First-principles data

At the r2SCAN+rVV10 shifted to the HSE06 gap level, RbHoSiSe4 (P21/m) (remark: 4f levels left out) shows a threshold energy for direct absorption of 1 per micrometer of 3.33 eV, a theoretical absorption onset relative to the band gap of 0.56 eV, a threshold energy for direct absorption of 10 per micrometer of 3.83 eV, an α$_{dir}$(589 nm) of 0.00 per μm and a η$_{max}$ of an ideal 0.5 μm thick solar cell (direct transitions only) of 2.1 %.

At the r2SCAN level, LaAg10Al2 (Fmmm) shows a mean atomic volume of 19 Å³ per atom.